Computed values

formula, symmetry, case, observed, functional, remark, result
MgPt(BO3)2, R-3, at 300 K, -, DFT-r2SCAN, -, cutoff frequency for 50% of the phonon heat transport in 100 nm grains 118 cm^-1; cutoff frequency for 90% of the phonon heat transport in 100 nm grains 281 cm^-1
WMoTeSe3, P-6m2, -, -, r2SCAN+rVV10 and r2SCAN, signs depend on the cell's orientation, piezo coefficient d22 0.9 pC/N
yttrium indium oxide, P6_3cm, -, -, DFT-r2SCAN, -, specific isochoric heat capacity cv at T = 298 K 0.397 J/(g K)
BaSr2In6O12, P-6, at 600 K, -, DFT-r2SCAN, -, cutoff frequency for 50% of the phonon heat transport in 100 nm grains 76 cm^-1; cutoff frequency for 90% of the phonon heat transport in 100 nm grains 188 cm^-1
Aurivillius-phase barium bismuth tantalate, I4/mmm, holes, -, r2SCAN+SOC, -, peak τ-scaled power factor σS²/τ at 300 K 8.1 ×10¹⁰ W/(m K² s); peak τ-scaled power factor σS²/τ at 600 K 17 ×10¹⁰ W/(m K² s); peak τ-scaled power factor σS²/τ at 900 K 26 ×10¹⁰ W/(m K² s)
Mg5(BO3)3F, Pnma, -, -, DFT-r2SCAN, -, clamped-ion dielectric permittivity ε(∞) 2.66; ionic part of the relative permittivity 4.22; n 1.63; birefringence 0.032; reflectance in the transparent region below the gap 0.058; electronic part of the polarisability (αel) 14.3 Å³ per formula unit
MnSc2VO6, P1, at 300 K, -, r2SCAN+U, -, lattice thermal conductivity κL in the a direction 8.0 W m⁻¹ K⁻¹; LTC along the b-axis 7.5 W m⁻¹ K⁻¹; c-axis phonon thermal conductivity kph 7.4 W m⁻¹ K⁻¹
Ti2AlN, R3m, -, -, DFT-r2SCAN, -, ħΩ_p 3.9 eV; root-mean-square Fermi velocity 0.42 ×10⁶ m/s; spin-summed Fermi-level DOS 0.43 per eV per atom; total e–ph coupling constant 0.27; transport e-ph coupling strength (λtr) 0.29; energy below which phonons contribute 50% of the transport coupling constant λtr 34 meV
double perovskite Ca2CrSbO6, -, -, -, r2SCAN+U, -, "RMS atomic displacement (Ca, a axis, 298 K) 0.076 Å; √⟨u_b²⟩ of Ca at 298 K 0.076 Å; rms displacement of Ca along c at 298 K 0.078 Å; RMS atomic displacement (Cr, a axis, 298 K) 0.054 Å; √⟨u_b²⟩ of Cr at 298 K 0.054 Å; rms displacement of Cr along c at 298 K 0.053 Å"
Ag6CrF12, R-3, -, -, DFT-r2SCAN, -, rms atomic displacement of silver per Cartesian direction at 0 K 0.046 Å; rms atomic displacement of chromium per Cartesian direction at 0 K 0.043 Å; rms atomic displacement of fluorine per Cartesian direction at 0 K 0.076 Å
scandium bromide, R-3, -, formation enthalpy -742.7 kJ/mol (298.15 K), r2SCAN+rVV10, -, formation enthalpy -1.95 eV atom⁻¹
Cu7Al, Fm-3m, -, -, DFT-r2SCAN, -, Tc with μ* = 0.10 0.00 K; Tc with μ* = 0.16 0.00 K